Computed values

wurtzite GaN containing 25 at.% lanthanum relative to total cations, zero external stress, random alloy modelled by one Ga36La12N48 SQS | r²SCAN (remark: the same calculation in r2SCAN+rVV10 missed its lab check) | ε_∞,⊥ 6.52 | high-frequency dielectric constant parallel to the c axis 6.55
isolated neutral N–N atom pair, lowest-energy state found, zero impact parameter, as a function of c.m. collision energy | scalar-relativistic CCSD(T) (remark: not checked against measurements) | classical turning point at 1 eV 0.831 Å | classical turning point at 3 eV 0.814 Å | classical turning point at 10 eV 0.766 Å | classical turning point at 30 eV 0.682 Å | classical turning point at 100 eV 0.544 Å | classical turning point at 300 eV 0.386 Å
the gas-phase dissociation SiFClBr⁺ → SiClBr⁺ + F | ωB97M-V//ωB97X-D3(BJ) (remark: not checked against measurements) | energy change on dissociation at 0 K 5.99 eV
amorphous In-Zn-O with In:Zn = 1:3, O atom (neighbours Zn at 2.00 Å (which has 4 O), Zn at 2.01 Å (5 O), In at 2.17 Å (5 O), Zn at 2.20 Å (5 O)), quenched sample no. 2, free of defects, convolved with a 1 eV broadening function, energies calibrated on the observed peak of ZnO | LAK with a full core hole on r2SCAN geometries (remark: such values missed their lab check; a learned potential made the glass) | onset energy of the oxygen K-edge NEXAFS spectrum at the 0.25 Mb level 531.39 eV | centroid energy of the O K-edge absorption spectrum between 528 and 548 eV 538.12 eV | energy position of peak 1 of 3 in the O K-edge X-ray absorption near-edge structure 533.8 eV | energy of the 2nd of 3 peaks in the O K-edge XANES 536.7 eV | photon energy at the 3rd of 3 O K-edge absorption maxima 543.4 eV
Ru(cymene)(chd) adsorbed on Ru(0001) precovered with 10.1 H per nm², 1.59 nm² cell, chd: 1,3-cyclohexadiene, cymene: p-cymene | RPBE//rev-vdW-DF2 (remark: the same calculation in rev-vdW-DF2 missed its lab check on clean surfaces; the search may have missed a lower arrangement of the layer) | adsorption energy E_ads (negative = bound) 1.50 eV | adsorption energy penalty vs. the clean surface (positive = weaker binding) 0.47 eV
amorphous form of InGaZnO4, Zn atom (neighbours O at 2.00, 2.09, 2.09 and 2.17 Å; H at 1.71 Å; nearest metal In at 3.01 Å; 1.71 Å from the defect) at an O vacancy holding two H (charge 0; as two H on metals; the missing O was bonded to 2 Ga and 1 Zn; nearest metals Ga at 1.9 Å, Zn at 2.1 Å, Ga at 2.5 Å, Ga at 3.1 Å and Zn at 3.4 Å) | r²SCAN (remark: not checked against measurements; a learned potential made the glass; with the core hole its sign may differ) | initial-state ΔBE(Zn 1s) vs. the Zn mean in the defect-free film 0.11 eV | defect-induced initial-state shift in the Zn 1s binding energy of the same atom 0.53 eV
hafnon (HfSiO4), missing silicon atom (V(Si)), charge -2, spin 1, about C2 symmetry, nucleus: Hf with 8 O at 2.05 to 2.27 Å, 2.05 Å from the atom with the most spin, mean of 2 alike | PBEsol on HSE06 geometries (remark: this charge is never the stable one; the isotropic part lacks core polarization) | isotropic component of the ¹⁷⁷Hf hyperfine tensor -2.96 MHz | axial hyperfine constant b of hafnium-177 with A∥ = a + 2b 1.39 MHz
wurtzite Al0.75Sc0.25N with Zn on 2.08% of the cation sites and O on 2.08% of the anion sites, stress-free, one quasi-random Al35Sc12ZnN47O cell, single domain | LDA (remark: not checked against measurements) | piezoelectric stress constant e33 2.47 C/m² | piezoelectric stress constant e31 -0.77 C/m² | piezoelectric stress constant e15 -0.31 C/m² | effective thin-film piezoelectric coefficient e31,f -2.23 C/m²